First-principles data

AlVTe2O8 [P21/c]
functional: r²SCAN+rVV10
dE_g/dP: -68.2 meV/GPa
calculated derivative of the band gap with respect to ln V: 3.36 eV
calculated rate of change of the minimum vertical gap with the natural logarithm of volume: 3.19 eV
incompressibility K: 49.2 GPa

C8H10O3 [P21]
functional: r²SCAN + spin-orbit coupling
spin splitting ΔEVB: 0.00 meV
spin-splitting energy ΔE (CB): 0.00 meV

PbNb₅Se₈ [C2/m, no. 12]
functional: r²SCAN
46 component of the elastic stiffness tensor in Voigt notation: 7.5 GPa

SrZnAl [P6̄m2, no. 187]
functional: r²SCAN
plasma energy ħω_p: 4.66 eV
r.m.s. Fermi speed: 5.96 ×10⁵ m/s
figure of merit ρ0λ: 15.1 ×10⁻¹⁶ Ω m²
lowest Drude plasma frequency: 3.94 eV
highest plasma frequency ωp in any direction: 5.83 eV
ρλ along the most favorable axis: 9.86 ×10⁻¹⁶ Ω m²